| formula | space group | method | result |
|---|---|---|---|
| MnFe3B4 | Pmm2 | r²SCAN | occupation n_3d per Mn atom 5.8; centroid of the occupied Mn 3d PDOS (E_F = 0) -2.92 eV; occupation n_3d per Fe atom 6.7; centroid of the occupied Fe 3d PDOS (E_F = 0) -3.19 eV; occupation n_2p per B atom 2.7; centroid of the occupied B 2p PDOS (E_F = 0) -5.69 eV |
| V3AsTe3 | P6_3/m | r²SCAN | occupation n_3d per V atom 3.9; occupied V 3d band center relative to the valence band maximum -1.72 eV; occupation n_4s per As atom 1.6; occupied As 4s band center relative to the valence band maximum -11.33 eV; occupation n_4p per As atom 3.9; occupied As 4p band center relative to the valence band maximum -3.46 eV |
| MgZrAu2 | Fm-3m | r²SCAN | occupation n_4d per Zr atom 3.4; centroid of the occupied Zr 4d PDOS (E_F = 0) -2.49 eV; occupation n_5d per Au atom 9.6; centroid of the occupied Au 5d PDOS (E_F = 0) -5.14 eV |
| C9H10ClN3O5Ru | P-1 | r²SCAN+rVV10 | occupation n_4d per Ru atom 6.9; occupied Ru 4d band center relative to the valence band maximum -2.50 eV; occupation n_2p per C atom 2.5; occupied C 2p band center relative to the valence band maximum -5.44 eV; occupation n_2p per O atom 4.5; occupied O 2p band center relative to the valence band maximum -5.16 eV |
| In12Sn3Bi | P4/mmm | r²SCAN | occupation n_5p per Sn atom 2.3; centroid of the occupied Sn 5p PDOS (E_F = 0) -2.96 eV; occupation n_6s per Bi atom 1.8; centroid of the occupied Bi 6s PDOS (E_F = 0) -10.69 eV; occupation n_6p per Bi atom 3.0; centroid of the occupied Bi 6p PDOS (E_F = 0) -2.82 eV |
| Zn3AsAt3 | Pm | r²SCAN+rVV10 | occupation n_6p per At atom 5.5; occupied At 6p band center relative to the valence band maximum -2.29 eV |
| Nb4V2Si3C3 | C2/c | r²SCAN | occupation n_4d per Nb atom 4.2; centroid of the occupied Nb 4d PDOS (E_F = 0) -3.48 eV; occupation n_3d per V atom 3.9; centroid of the occupied V 3d PDOS (E_F = 0) -2.69 eV; occupation n_3p per Si atom 2.8; centroid of the occupied Si 3p PDOS (E_F = 0) -3.76 eV |
| Sc5IrAl4 | P4/mmm | r²SCAN | occupation n_3d per Sc atom 2.0; centroid of the occupied Sc 3d PDOS (E_F = 0) -2.15 eV; occupation n_5d per Ir atom 8.0; centroid of the occupied Ir 5d PDOS (E_F = 0) -3.10 eV; occupation n_3p per Al atom 2.4; centroid of the occupied Al 3p PDOS (E_F = 0) -2.72 eV |
| Sc6AuC4 | Cmcm | r²SCAN | occupation n_3d per Sc atom 1.7; occupation n_5d per Au atom 9.6; centroid of the occupied Au 5d PDOS (E_F = 0) -5.50 eV; occupation n_2p per C atom 3.5; centroid of the occupied C 2p PDOS (E_F = 0) -1.74 eV |
| C11H14N2O6S | P2_1 | r²SCAN+rVV10 | occupation n_2p per N atom 4.0; occupied N 2p band center relative to the valence band maximum -5.23 eV; occupation n_3p per S atom 1.5; occupied S 3p band center relative to the valence band maximum -7.27 eV |
| Ti4CuGaN2 | P-6m2 | r²SCAN | occupation n_3d per Ti atom 2.7; centroid of the occupied Ti 3d PDOS (E_F = 0) -2.45 eV; occupation n_3d per Cu atom 9.7; centroid of the occupied Cu 3d PDOS (E_F = 0) -3.04 eV; occupation n_4s per Ga atom 1.2; centroid of the occupied Ga 4s PDOS (E_F = 0) -6.26 eV |
| RbFeCr2O8 | Pnma | r²SCAN+U | occupation n_2p per O atom 4.7; occupied O 2p band center relative to the valence band maximum -2.18 eV |
| CH5N5O | Fdd2 | r²SCAN+rVV10 | occupation n_2p per C atom 1.9; occupied C 2p band center relative to the valence band maximum -6.57 eV; occupation n_1s per H atom 0.5; occupied H 1s band center relative to the valence band maximum -7.80 eV; occupation n_2p per O atom 4.8; occupied O 2p band center relative to the valence band maximum -3.15 eV |
| Ca2AuGe2Si | Fmmm | r²SCAN | occupation n_3p per Si atom 3.4; centroid of the occupied Si 3p PDOS (E_F = 0) -3.41 eV |
| FeCo5Ga6 | Immm | r²SCAN | occupation n_3d per Fe atom 7.0; centroid of the occupied Fe 3d PDOS (E_F = 0) -1.83 eV; occupation n_3d per Co atom 8.0; centroid of the occupied Co 3d PDOS (E_F = 0) -1.86 eV; occupation n_4s per Ga atom 1.0; centroid of the occupied Ga 4s PDOS (E_F = 0) -7.78 eV |
| Hf2Fe2Si2C | C2/m | r²SCAN | occupation n_2p per C atom 3.2; centroid of the occupied C 2p PDOS (E_F = 0) -4.91 eV |
| CrCo2Rh | I-4m2 | r²SCAN | occupation n_3d per Cr atom 5.0; centroid of the occupied Cr 3d PDOS (E_F = 0) -2.47 eV; occupation n_3d per Co atom 7.7; centroid of the occupied Co 3d PDOS (E_F = 0) -2.70 eV; occupation n_4d per Rh atom 8.3; centroid of the occupied Rh 4d PDOS (E_F = 0) -3.30 eV |
| Hf5CuSn3 | P6_3/mcm | r²SCAN | occupation n_5d per Hf atom 3.2; centroid of the occupied Hf 5d PDOS (E_F = 0) -1.95 eV; occupation n_3d per Cu atom 9.6; centroid of the occupied Cu 3d PDOS (E_F = 0) -3.50 eV; occupation n_5s per Sn atom 1.3; centroid of the occupied Sn 5s PDOS (E_F = 0) -8.07 eV |
| ordered TiGe0.25Si1.75 | I2_12_12_1 | r²SCAN | occupation n_3d per Ti atom 3.2; centroid of the occupied Ti 3d PDOS (E_F = 0) -1.88 eV; occupation n_4s per Ge atom 1.4; centroid of the occupied Ge 4s PDOS (E_F = 0) -8.65 eV; occupation n_4p per Ge atom 2.8; centroid of the occupied Ge 4p PDOS (E_F = 0) -3.96 eV |
| Ba6IrAgAu2 | R3 | r²SCAN | occupation n_5p per Ba atom 6.0; centroid of the occupied Ba 5p PDOS (E_F = 0) -14.18 eV; occupation n_5d per Ir atom 8.9; centroid of the occupied Ir 5d PDOS (E_F = 0) -1.84 eV; occupation n_4d per Ag atom 9.9; centroid of the occupied Ag 4d PDOS (E_F = 0) -4.89 eV |
| Li2Mg6Pd | P-3m1 | r²SCAN | occupation n_4d per Pd atom 9.7; centroid of the occupied Pd 4d PDOS (E_F = 0) -2.98 eV |
| Ba2GaSnN | P2_1/m | r²SCAN+rVV10 | occupation n_5s per Sn atom 1.5; centroid of the occupied Sn 5s PDOS (E_F = 0) -6.90 eV; occupation n_5p per Sn atom 3.5; centroid of the occupied Sn 5p PDOS (E_F = 0) -1.46 eV; occupation n_2p per N atom 4.5; centroid of the occupied N 2p PDOS (E_F = 0) -2.34 eV |
| NaPF6·H2O | Pnna | r²SCAN | occupation n_1s per H atom 0.3; occupied H 1s band center relative to the valence band maximum -5.36 eV; occupation n_3p per P atom 0.8; occupied P 3p band center relative to the valence band maximum -6.20 eV; occupation n_2p per O atom 5.0; occupied O 2p band center relative to the valence band maximum -2.18 eV |
| Ag3In2Ga2 | C2/m | r²SCAN | occupation n_4d per Ag atom 9.8; centroid of the occupied Ag 4d PDOS (E_F = 0) -5.38 eV; occupation n_5s per In atom 1.2; centroid of the occupied In 5s PDOS (E_F = 0) -5.60 eV; occupation n_5p per In atom 2.1; centroid of the occupied In 5p PDOS (E_F = 0) -3.49 eV |
| Dy4BIBr4 | C2/m | r²SCAN+rVV10 | occupation n_5d per Dy atom 2.0; centroid of the occupied Dy 5d PDOS (E_F = 0) -3.04 eV; occupation n_2p per B atom 2.6; centroid of the occupied B 2p PDOS (E_F = 0) -1.60 eV; occupation n_5p per I atom 5.3; centroid of the occupied I 5p PDOS (E_F = 0) -4.52 eV |
| kaliochalcite (KCu2H3S2O10) | - | r²SCAN+U | occupation n_3p per K atom 6.0; occupied K 3p band center relative to the valence band maximum -10.66 eV; occupation n_3d per Cu atom 9.2; occupied Cu 3d band center relative to the valence band maximum -3.17 eV; occupation n_1s per H atom 0.3; occupied H 1s band center relative to the valence band maximum -7.27 eV |
| Li5AlO4 | Pmmn | r²SCAN | occupation n_3p per Al atom 0.8; occupied Al 3p band center relative to the valence band maximum -2.29 eV; occupation n_2p per O atom 5.4; occupied O 2p band center relative to the valence band maximum -1.19 eV |
| Ni12GaSb3 | P4/mmm | r²SCAN | occupation n_5s per Sb atom 1.6; centroid of the occupied Sb 5s PDOS (E_F = 0) -11.13 eV; occupation n_5p per Sb atom 3.5; centroid of the occupied Sb 5p PDOS (E_F = 0) -5.58 eV |
| C6H8FeN4O3 | P-1 | r²SCAN+rVV10 | occupation n_2p per N atom 3.0; occupied N 2p band center relative to the valence band maximum -6.23 eV; occupation n_1s per H atom 0.6; occupied H 1s band center relative to the valence band maximum -6.29 eV |
| Sc3Pd12Ga | P4/mmm | r²SCAN | occupation n_4p per Ga atom 1.9; centroid of the occupied Ga 4p PDOS (E_F = 0) -3.89 eV |
| TmNiGe2 | Cmcm | r²SCAN | occupation n_4p per Ge atom 2.9; centroid of the occupied Ge 4p PDOS (E_F = 0) -3.89 eV |
| RaMn(AsO4)2 | C2/m | r²SCAN+U | occupation n_3d per Mn atom 4.7; occupied Mn 3d band center relative to the valence band maximum -3.99 eV; occupation n_4s per As atom 0.5; occupied As 4s band center relative to the valence band maximum -8.55 eV; occupation n_4p per As atom 1.2; occupied As 4p band center relative to the valence band maximum -4.64 eV |